Simulation summary

Crystal; Method; Remark; Result
CsCl-type NdCd(110) on tetragonal SrCu2O2(100); r2SCAN+rVV10; this method failed a lab check: work of separation; ideal work of separation 1.57 J/m2
Fm-3m VN(100) on Pm-3m SrTiO3(100); r2SCAN+rVV10; this method failed a lab check: work of separation; ideal work of separation 2.12 J/m2
titanium disilicide (001) (Fddd) on AlB2-type yttrium disilicide (11-20); r2SCAN+rVV10; -; "ideal work of separation 1.97 J/m2; minimum atom–atom distance between film and substrate 2.42 angstrom; work function difference (film minus the substrate) 0.07 eV"
W3Al/alumina; r²SCAN; a learned potential made the glass; "Φm of the separated electrode 4.209 eV; unrelaxed interfacial separation energy per unit area 2.053 J/m2"